formula  system  method  remark  result
N on O's site with added H near the interface of amorphous Al2O3 on amorphous InGaZnO4  2.5 Å into the amorphous InGaZnO4 from interface 1  HSE06  one site in one model; one charge is only metastable; the glass itself may hold the carrier; the passivant doesn't stay bonded at the defect; includes a wider rearrangement of the stack; an unsure charge correction; this method missed its lab check  transition level above valence band of amorphous InGaZnO4 (+5/+4) 2.84 eV
O_i at the a-SiO₂/a-InGaZnO₄ interface (model no. 2)  6.3 Å into the amorphous InGaZnO4 from interface 2, bonded to 1 Ga + 1 In + 1 Zn at charge +2, bonded to 1 Ga + 1 In + 1 Zn at charge -2  HISS  one site in one model; a metastable level in HSE06; the defect moves or rebonds away from this site; not converged with the cell's size; its depth differs with its charge; the same calculation in HSE06 missed its lab check  transition level above valence band of amorphous InGaZnO4 (-1/-2) 1.74 eV
an O vacancy with 2 La in place of 2 Hf beside it near the interface of amorphous HfO2 on amorphous InGaZnO4  5.7 Å into the amorphous HfO2 from interface 1  r2SCAN  one site in one model; involves a charge at which the stack's own anions bond to each other; the same calculation in HSE06 missed its lab check  transition level above valence band of amorphous InGaZnO4 (+2/0) 0.98 eV